{"formula": "Fe monomer on Os(0001)", "xc": "PBEsol", "remark": "the same calculation in r2SCAN+rVV10 missed its lab check on barriers", "hopping barrier along the easiest diffusion direction [eV]": 0.346}
{"formula": "Pb monomer on Cu(111)", "xc": "r2SCAN+rVV10", "remark": "this method missed its lab check on barriers", "hopping barrier along the easiest diffusion direction [eV]": 0.041}
{"formula": "a single Sn adatom on Zn(0001)", "xc": "RPBE", "remark": "the same calculation in r2SCAN+rVV10 missed its lab check on barriers", "hopping barrier along the easiest diffusion direction [eV]": 0.045}
{"formula": "single adatom of Pt on a one-layer-thick WS₂ sheet", "xc": "PBEsol", "remark": "the same calculation in r2SCAN+rVV10 missed its lab check on barriers", "hopping barrier along the easiest diffusion direction [eV]": 0.718}
{"formula": "single Mn adatom on bare CoSi2(111), ending in a Si-Co-Si trilayer", "xc": "RPBE", "remark": "the same calculation in r2SCAN+rVV10 missed its lab check on barriers", "hopping barrier along the easiest diffusion direction [eV]": 1.215}
{"formula": "one Ag atom adsorbed on the Rh(111) slab with an applied equibiaxial tensile strain of 3%", "xc": "r2SCAN+rVV10", "remark": "not checked against measurements; the slab's magnetism may be an artefact", "hopping barrier along the easiest diffusion direction [eV]": 0.094}
{"formula": "one Pt atom adsorbed on the Ag(111) slab with an applied equibiaxial tensile strain of 1.5%", "xc": "r2SCAN+rVV10", "remark": "not checked against measurements", "hopping barrier along the easiest diffusion direction [eV]": 0.060}
{"formula": "H monomer on W(100)", "xc": "r2SCAN+rVV10", "remark": "this method missed its lab check on barriers; the slab's magnetism may be an artefact", "hopping barrier along the easiest diffusion direction [eV]": 0.425}